amorphous Ga2O3, Ga atom (bonded to 5 O; to 4 O without the defect; 3.53 Å from the defect) at interstitial H (charge -1; as H on metal; nearest metals Ga at 1.5 Å, Ga at 2.4 Å, Ga at 3.1 Å, Ga at 3.2 Å and Ga at 3.3 Å) by HSE06 on r2SCAN geometries (remark: such values missed their lab check; a learned potential made the glass; usually not the lowest form at this charge) -> C_Q (e²qQ/h) of ⁷¹Ga -15.0 MHz
rutile SnO2 in P42/mnm, No. 136, silver on the tin site (Ag_Sn), μ_tot(q = -1) = 2 μB, μ_tot(q = -2) = 1 μB by HISS (remark: this method missed its lab check) -> E(-1/-2) - E_VBM 3.12 eV, E_CBM - E(-1/-2) 0.93 eV
p(2×1)-O/Mo(110) (0.5 ML, threefold hollow), surface Mo atom (bonded to O and 10 Mo, and to O of the adsorbate; 1.0 Å below the adsorbate-free surface's top heavy atom) beside reacted Hf(MeCp)2Me(OMe) (split into C13H17HfO (on Mo and O) and CH3 (on Mo)), areal coverage of 0.55 per square nanometer by r2SCAN ΔSCF on r2SCAN+rVV10 geometries (remark: its lab check passed, but had no case like this; other products may be lower) -> Mo 3d5/2 core-level binding energy relative to EF (calibrated against one experimental peak) 228.11 eV, Mo 3d5/2 core-level shift with respect to the substrate line 0.22 eV, initial-state contribution to the Mo 3d5/2 core-level shift relative to the substrate peak 0.38 eV, relaxation contribution to the Mo 3d5/2 chemical shift with respect to the substrate peak -0.16 eV
amorphous-phase WO3, reaction W-O + HBr → W-Br + H-O of one molecule with one W-O bond, scission of a representative 1.91 Å bond, with 5 O around the attacked tungsten and 2 W subtending 108° at the leaving oxygen by transition-state theory on r2SCAN+rVV10 (remark: not checked against measurements; a learned potential made the glass; its cells are open ones, with large voids; may be several orders of magnitude too high; the search is unsure in glasses with a metal; the attacked bond doesn't fully break; no tunnelling or back reaction) -> log₁₀ of the elementary-step rate constant in s⁻¹ once the molecule has reached the bond, at 25 °C 0.0, reaction rate per bond at 25 °C in equilibrium with a gas reservoir at 1 bar (log10 of the value in s⁻¹) 0.0
TiN in Fm-3m, ordered alloy with C on 1 of 8 N sites, neutral Ti8N7C cell of symmetry Fm-3m, in tension along [100], other stresses relaxed by DFT (PBEsol) -> tensile Cauchy stress σ at a strain of 15% 33.2 GPa, tensile Cauchy stress σ at a strain of 17.5% 32.5 GPa, tensile Cauchy stress σ at a strain of 20% 31.3 GPa
Bi on B's site beside a vacancy of N in free-standing monolayer h-BN by hybrid DFT (HSE06) (remark: depends on the cell's size; not checked against measurements) -> E_bind (neutral pair from neutral constituents, > 0 is attractive) 3.78 eV
ordered In0.25Al0.75As in P-43m, No. 215, titanium on the aluminum site (Ti_Al), alloy with ordered site occupancies by hybrid DFT (HSE06) (remark: this method missed its lab check on levels) -> zero-phonon line for hole capture in charge state -1 1.59 eV, relaxation energy for hole capture in charge state -1 0.13 eV, mean phonon energy Eph for capture of a hole by the -1 charge state 31 meV, lower limit of the Huang-Rhys parameter for hole capture at q = -1 4.1, classical energy barrier for hole capture by multiphonon emission at charge -1 4.26 eV, peak emission energy Eem for hole capture at charge -1 (if radiative) 1.47 eV
gas-phase reaction Li(allyl) → Li + allyl by a collision-limit estimate on CCSD(T)//PBE0-D3(BJ) (remark: not checked against measurements; the program warned about an electronic state) -> upper bound on log10(k∞/s⁻¹) at 300 °C -2.6, upper bound on log10(k∞/s⁻¹) at 400 °C 0.2
hydroxylated α-Al2O3(0001) surface with 5.1 nm⁻² terminal and 5.1 nm⁻² bridging OH, reaction O-H* + WF6 → O-WF5* + HF (first ligand exchange), 1.37 nm² supercell by RPBE//r2SCAN+rVV10 (remark: not checked against measurements) -> adsorption energy prior to reaction (negative values indicate binding) 0.23 eV, E(separated products) − E(separated reactants) 0.14 eV, reaction energy from isolated reactants to adsorbed products (before desorption) -0.34 eV, ΔE_des (gaseous product) 0.48 eV
Mg-Si co-doped h-BN-like AlN (16.7% Mg, 16.7% Si of cation sites), constrained to be planar, lattice-matched in plane to wurtzite (0001), biaxially strained by +2%, one SQS supercell (Al32Mg8Si8N48) by r2SCAN+rVV10 -> volume per cation site 18.88 Å³, ratio of lattice constants c/a 1.357, average biaxial film stress σf (compressive negative) -18.5 GPa
second transition state in the aqueous cleavage of the Si-B bond of SiH2(OH)-BH3⁻ (a cluster model of boron-doped silicon) by water (helped by H3PO4), 3 further explicit waters, etchant at 1 mol/L, direct path with no adduct; at this point: Si-O forms and Si-B breaks by ωB97M-V/SMD//B3LYP-D4 -> Si–B(leaving group) Wiberg bond index 0.27, net atomic charge of the silicon centre from intrinsic atomic orbitals 1.24 e, leaving B atom charge (IAO) -0.34 e, WBI of the forming Si–O bond 0.12
Ga-Zn-O in the amorphous phase (Ga:Zn at. ratio 1:2), Zn atom (bonded to 4 O; 3.73 Å from the defect) at an O vacancy with one H 3.9 Å away (charge -1; as H on metal; the missing O was bonded to 1 Ga and 3 Zn; the metals nearest to the vacant site are Zn at 1.5 Å, Zn at 1.6 Å, Zn at 1.8 Å, Zn at 2.0 Å and Zn at 3.3 Å) by DFT (r2SCAN) (remark: such values missed their lab check; a learned potential made the glass; metals trap two of the electrons, and in HSE06 such forms are almost never as stable as charge +1) -> ⁶⁷Zn NMR quadrupolar coupling parameter C_Q 12.0 MHz, EFG asymmetry parameter η 0.80
c-Si, substitutional indium adjacent to substitutional platinum (In_Si–Pt_Si), lowest-energy configuration for each charge state by hybrid DFT (HSE06) (remark: the spin is unsure) -> thermodynamic transition level ε(0/-1) relative to the valence band maximum at a hydrostatic volumetric strain of -1.5% 0.685 eV, thermodynamic transition level ε(0/-1) relative to the valence band maximum at a hydrostatic volumetric strain of +1.5% 0.706 eV, charge transition level ε(0/-1) relative to the VBM at -2% biaxial strain in the (001) plane, most favorable defect orientation 0.497 eV, charge transition level ε(0/-1) relative to the VBM at +2% biaxial strain in the (001) plane, most favorable defect orientation 0.479 eV, ε(0/-1) − E_VBM for the lowest-energy orientation under [110] uniaxial stress at -1% strain 0.591 eV, ε(0/-1) − E_VBM for the lowest-energy orientation under [110] uniaxial stress at +1% strain 0.603 eV
reaction Ru(dmpd)2* + H* → Ru(dmpd)* + Hdmpd* on Ru(0001), Hdmpd: 2,4-dimethyl-1,3-pentadiene, dmpd: 2,4-dimethylpentadienyl by optB88-vdW//rev-vdW-DF2 (remark: this method puts whole depositions too far uphill) -> energy change of the surface reaction, each species adsorbed on its own -2.31 eV
non-crystalline Si3N4 with surface concentrations [NH2] = 4.3 nm⁻² and [NH] = 4.3 nm⁻², etch step (*N)2SiF2 + HF(g) + HF(g) → (*N)SiF3 + *NH + HF(g) (HF breaking the Si-N back bond, with a second HF as the proton's relay; once the site has reacted with 1 HF), central Si with r(Si–F) = 1.59, 1.61 Å and r(Si–N) = 1.73, 1.75 Å before reaction, scissile bond 1.73 Å, A_cell = 1.16 nm² by RPBE//r2SCAN+rVV10 (remark: r2SCAN+rVV10 missed its lab check on barriers; a higher saddle may lie on the way; its edge-sharing tetrahedra may be unusually reactive; one patch of a glass that a learned potential made; one site of one small amorphous model; the surface is metastable, as it has a lower form) -> ΔETS vs. isolated reactants 0.70 eV, reverse activation barrier with respect to the adsorbed final state 0.74 eV
adsorbed NF3 on an isolated S-deficient MoS2 monolayer, one out of every 16 upper-face S atoms being absent, molecularly adsorbed at 0.72 per nm² by r2SCAN+rVV10 (remark: at best metastable, as a reacted form is lower in r2SCAN+rVV10) -> deformation energy of the substrate 0.00 eV, ΔE_def of the adsorbate 0.00 eV, E_int between the deformed adsorbate and surface -0.22 eV, Ec^nl contribution to E_ads -0.17 eV, zero-point energy change upon adsorption (ΔZPE) 0.01 eV, highest-frequency harmonic mode of the adsorbate 1039 cm^-1